DFT-LDA run on HgPd2Sb in Fm-3m, Pd(Hg)^×, 32-atom cell, chemical potentials of the pure elements (remark: doubtful) finished: defect formation enthalpy ΔHf = -0.3 eV
DFT (PBE) run on HfNi, (001) film, thickness of about 10 Å, with substitution of the outermost Hf by Zr finished: WF = 3.9 eV